Simulation summary

Q: What does r2SCAN meta-GGA give for stannite-type HgCu2GeS4 (-2% biaxial strain parallel to (100))?
A: The elastic strain energy is 4.076 meV atom⁻¹ and the mean in-plane stress σ∥ (positive = tensile) is -1.657 GPa.

Q: What does HISS+SOC give for AuNiAg2 (No. 123) (at 3 GPa) (remark: doubtful: the average over energy may be far from the value at the Fermi level itself, and can even change the other way)?
A: The electronic density of states near the Fermi level (within about 0.2 eV) is 0.293 states/eV per atom.

Q: What does r2SCAN+D3(BJ) give for C5H8NO3PSe (No. 14) (remark: doubtful)?
A: The hole effective mass mh* harmonically averaged over directions is 5.037 m_0.

Task: estimate the DFT (PBEsol) result for SnCu14Mn (No. 123).
Answer: bulk modulus 153 GPa

Q: What does DFT (PBEsol) give for SnPd5Mg (No. 123)?
A: The R at 589 nm is 62.20 %, the refractive index at a wavelength of 589 nm is 2.796, the k at 589 nm is 3.896, the refractive index at a wavelength of 193 nm is 1.120, the k at 193 nm is 1.528 and the wavenumber of the lowest-lying optical phonon at the Brillouin zone centre (negative if imaginary) is 90.23 cm^-1.

Q: What does DFT (PBEsol) give for Pd3PtFe4 (No. 12)?
A: The electronic density of states near the Fermi level (within about 0.2 eV) is 0.650 states/eV per atom, the spin polarization ratio near the Fermi energy is -49.94 % and the maximum local spin moment is 2.891 Bohr magnetons.

Q: What does r2SCAN meta-GGA give for cubic CuLaO3?
A: The Poisson's ratio (Voigt–Reuss–Hill average) is 0.284, the longitudinal wave speed cL in a polycrystal is 6.628 km/s, the isotropic aggregate VS is 3.638 km/s and the Debye temperature ΘD from the average sound velocity is 537.3 K.

Task: estimate the PBEsol+DMFT result for NiFe5Mn2 (No. 44).
Answer: long-time d-shell moment in the paramagnet (maximum over sites) 0.938 Bohr magnetons, max. instantaneous d moment 2.037 Bohr magnetons and mass enhancement m*/m 1.740

Q: What does r2SCAN meta-GGA give for ordered Hf0.5Zr0.5PtPd2 (No. 123) (+1.6% biaxial strain parallel to (110)) (remark: doubtful: the average over energy may be far from the value at the Fermi level itself, and can even change the other way)?
A: The electronic density of states near the Fermi level (within about 0.2 eV) is 0.255 states/eV per atom.

Q: What does r2SCAN meta-GGA give for Cu2Ni3Co3Nb4 (No. 6) (+0.8% biaxial strain parallel to (001))?
A: The mean atomic volume is 13 Å³ per atom.

Q: What does r2SCAN meta-GGA give for LiLa2NbO6 (R3) (remark: doubtful)?
A: The electron effective mass m* is 2.12 m_0.

Task: estimate the HSE06+D3 result for LiSbO2 (No. 11).
Answer: mean atomic volume 14 Å³ per atom

Q: What does PET-OMat-S (machine-learned potential) give for Pt4Sc5Si (No. 123)?
A: The formation energy is -1.1 eV/atom.

Task: estimate the DFT (PBEsol) result for Mg3HgZn4Se8 (P3m1) (-1% biaxial strain in the (0001) plane).
Answer: elastic strain energy 1.627 meV atom⁻¹ and mean in-plane stress σ∥ (positive = tensile) -0.993 GPa

Q: What does MS-B86bl give for FeCaSb2 (No. 129) (at 3 GPa)?
A: The total magnetic moment per atom is 0.0 μB/atom.

Task: estimate the TM result for BiLaBa2O6 (No. 148).
Answer: mean atomic volume 17 Å³ per atom